Simulation summary

| Compound | System | Functional | Remark | log10 of the rate in s⁻¹ per unoccupied site for gas-phase reactant at 1 Torr crossing the barrier at 400 °C | log10 of the rate in s⁻¹ per unoccupied site for gas-phase reactant at 1 Torr crossing the barrier at 600 °C | log10 of the rate in s⁻¹ per unoccupied site for gas-phase reactant at 1 Torr crossing the barrier at 800 °C | log10 of the rate in s⁻¹ per unoccupied site for gas-phase reactant at 1 Torr crossing the barrier at 1000 °C | log10 k_ads→TS (k in s⁻¹) at 400 °C | log10 k_ads→TS (k in s⁻¹) at 600 °C |
|---|---|---|---|---|---|---|---|---|---|
| hydrogen-passivated silicon (001) 2×1 surface at −1.5% strain parallel to the surface | reaction Ge2H6(g) + H* → GeH3* + GeH4(g) (exchange with a surface group; the molecule's Ge atom gives one of its own H atoms to the leaving group, and takes the surface's) at a surface Si atom, 2.29 nm² supercell | transition-state theory on HSE06-D3(BJ)//r2SCAN+rVV10 | not checked against measurements | -7.6 | -5.2 | -3.6 | -2.5 | -0.1 | 3.0 |